Simulation summary

Formula; Symmetry; System; Functional; Remark; Highest optical phonon frequency at Γ [cm^-1]
SnPb3S2Se2; No. 65; at 4 GPa; r²SCAN; without LO-TO splitting; 236
gold niobium telluride Au3NbTe4; No. 215; -; PET-MAD-S 1.6+D3(BJ) (machine-learned potential); without LO-TO splitting; 222
intermetallic Mg3Y; No. 221; -; PET-OMAD-S (machine-learned potential); without LO-TO splitting; 219
intermetallic La4NiGa3; No. 25; -; r²SCAN; without LO-TO splitting; 200
intermetallic YScZnNi; No. 216; -; SevenNet-l3i5 (machine-learned potential); without LO-TO splitting; 200
LiLa2CuO2S2; P-4m2; +1.6% biaxial strain in the (100) plane, other dimensions held; GGA-PBEsol; without LO-TO splitting; 471
intermetallic Zn3Al; No. 139; -; HSE; without LO-TO splitting; 226
RhPt; Pm-3m; -; GGA-PBEsol; without LO-TO splitting; 174
calcium bismuth oxide Ca4Bi6O13; No. 38; at 15 GPa; MACE-MPA-0+D3(BJ) (machine-learned potential); without LO-TO splitting; 762
TaGaSeCl4; C2; -; rVV10; without LO-TO splitting; 346
strontium palladium platinum oxide SrPdPt2O6; No. 65; +1.5% equibiaxial strain in (100); r²SCAN; without LO-TO splitting; 672
Cd2Zn4Se4STe; P1; on the lattice of Mg2Zn4Se4STe; r²SCAN; without LO-TO splitting; 317